First-principles data

* vacuum-separated Hf<sub>0.5</sub>Zr<sub>0.5</sub>O<sub>2</sub> (100) slab containing 6 cation planes and constructed from the non-centrosymmetric orthorhombic structure (space group Pca2_1), polar axis c, Hf and Zr in alternate planes, 1×2 cell, bare, doped with 2 Lu for Hf and 1 O vacancy per 51 Å² cell, dopants in the second cation layer at the face with the lower vacuum level before doping: LDA on r2SCAN+rVV10 geometries (remark: not checked against measurements; the doped film is only metastable) solution energy (taking up bixbyite Lu2O3 and giving off monoclinic HfO2) 0.283 eV per Lu, change on doping in the vacuum-level step (face with the higher vacuum level before doping minus face with the lower vacuum level before doping) -0.48 eV
* a free-standing (001) film of 6 cation layers cut from monoclinic (P21/c) ZrO2, 2×1 cell, bare, doped with 2 Lu for Zr and 1 O vacancy per 54 Å² cell, dopants in the second cation layer: one-shot HSE06 on r2SCAN+rVV10 orbitals and geometries (remark: not checked against measurements; includes a move of the O vacancy to the surface) solution energy (taking up bixbyite Lu2O3 and giving off monoclinic ZrO2) 0.066 eV per Lu